DFT results

formula & symmetry & functional & result \\
\hline
Ta2CoRh5 & Pbam & DFT-r2SCAN & energy of formation -0.56 eV per atom \\
rhombohedral RbKLiAs & R3m & r2SCAN+rVV10 & electron mass (in the ab plane) 0.18 m_e; electron mass (along c) 0.19 m_e \\
trigonal LaYTeO$_6$ & P$\bar{3}$1c & DFT-r2SCAN & bulk over shear modulus 2.32; longitudinal sound speed 5.93 km/s; transverse sound speed 3.10 km/s; mean sound speed 3.47 km/s; Debye temperature 420 K; minimum lattice thermal conductivity 1.1 W/(m K) \\
monoclinic Ag$_5$TeO$_4$ & C2/m & DFT-r2SCAN & interband ε2 (3 eV) 4.5; interband ε2 (5 eV) 3.9 \\